Computed values

crystal; symmetry; theory; atomic volume [Å3/atom]
monoclinic GeSi₅C₅Sn; No. 8; GGA-PBEsol; 12.6
In2O; Pn-3m; DFT-LDA; 21.1